PBEsol+D3(BJ) run on (1 0 0) Sr2ZnPAs surface [P2_1/m, no. 11], 7.0 Å thick layer finished: electron affinity = 2.12 eV
DFT-HSE06 run on MnPtCuAl [F-43m], (110) surface, 10.6 Å film (remark: doubtful: it includes the strain energy of another functional's geometry) finished: surface energy = 1.33 J/m2
rev-vdW-DF2 run on PdTe2 [P-3m1] finished: density of states within about 0.4 eV of the Fermi level = 0.479 states/eV per atom
HSE03 run on (11-20) hexagonal GOS surface, 5.7 Å thick layer finished: largest spin moment on one atom = 6.934 μB
DFT-r2SCAN run on (1 0 0) BaAl2Sn2 surface [I4/mmm, no. 139], 4.7 Å thick layer finished: work function = 3.81 eV
r2SCAN+rVV10 run on scandium niobate (ScNbO4) [C2/m, no. 12] finished: formation energy = -3.38 eV/atom
DFT-r2SCAN run on Cs3Bi3S3TeSe2 [Cm] finished: volume = 33.6 Å³/atom
DFT-HSE06 run on silver(I) selenide (Ag2Se) [Pnma, no. 62], (0 0 1) surface, 13.8 Å thick layer finished: theoretical band gap = 0.37 eV [experiment: bulk Ag2Se (P212121): band gap = 0.08 eV (293 K)]
BEEF-vdW run on zinc silicate (Zn2SiO4) [I-42m, no. 121] finished: formation energy = -2.08 eV/atom [experiment: Zn2SiO4 (R-3): formation enthalpy = -1643.1 kJ/mol, or -2.4328 eV/atom (298 K)]
SOGGA run on (11-20) CsYCdBr6 surface [P312, no. 149], 3.6 Å thick layer finished: theoretical smallest direct gap = 3.548 eV
DFT-HSE06 run on (0 0 1) AgAuTe surface [C2/m, no. 12], 16.7 Å thick layer finished: work function = 5.14 eV
DFT-PBEsol run on MnAsS4, neutral S-on-As antisite in a sheet, 36-atom cell finished: work function = 5.54 eV
mBEEF run on K3Rb5Pd4S4Se4 [P1, no. 1] (remark: doubtful: it includes the strain energy of another functional's geometry) finished: energy of mixing from Rb2PdSSe and K2PdSSe in the Cm structure = 3.645 meV/atom
DFT-HSE06 run on HfSbS4, two-dimensional (2D) nanosheet finished: density of states within about 0.4 eV of the Fermi level = 0.229 states/eV per atom
HLE17 run on bismuth niobate (BiNbO4) [Cmc2_1, no. 36], (1 1 0) surface, 7.6 Å thick layer finished: ionization potential = 8.35 eV
SOGGA run on PbMn2Cl6 [P-31m, no. 162] (remark: doubtful: it includes the strain energy of another functional's geometry) finished: formation energy = -1.04 eV/atom
DFT-PBEsol run on La3Cu2Zn7 [C2/m, no. 12] (remark: doubtful: it relaxed to a cell whose proportions differ from the given one's by over 8%) finished: bulk modulus = 78 GPa
DFT-HSE06 run on MgCdS2 [Pmc2_1, no. 26] finished: lattice constant a = 4.100 Å, lattice constant b = 7.079 Å, lattice constant c = 6.628 Å, density = 3.467 g/cm³, mean distance to the nearest neighbour = 2.475 Å, shortest distance between two atoms = 2.450 Å
DFT (LDA) run on MgLaSn [Fmmm, no. 69] finished: volume = 27.3 Å³/atom
DFT-r2SCAN run on GeGa2O4 [Ama2], Al substituting for Ga, 1 in 12 finished: substitution energy = -3.00 eV
SevenNet-0 (machine-learned potential) run on Au5In [P2/m] finished: lowest optical phonon at the zone centre (negative if imaginary) = 32.65 cm⁻¹
DFT-HSE06 run on MgSc2Hf [P4/mmm, no. 123], neutral vacancy on the Sc sublattice (VSc), 48 atoms/cell finished: density of states within about 0.4 eV of the Fermi level = 0.707 states/eV per atom
DFT-r2SCAN run on Sc3FeSi3 [C2/m], Ti substituting for Sc (10-fold site), 1 in 18 finished: density of states within about 0.4 eV of the Fermi level = 0.587 states/eV per atom
DFT-HSE06 run on (1 0 0) GeSc2Te4 surface [I-4m2, no. 119], 14.6 Å thick layer finished: theoretical smallest direct gap = 1.145 eV